GdCoPb₅ [#123] ((001) biaxial strain, ε = +2%) was studied in HISS, where its density of states within about 0.2 eV of the Fermi energy equals 0.401 states/eV per atom, its spin polarization around the Fermi energy equals 5.46 % and its largest local spin magnetic moment μ_spin equals 7.205 μ_B. ScNi₂ [#227] was studied in LDA (VWN), where its density of states within about 0.2 eV of the Fermi energy equals 0.726 states/eV per atom.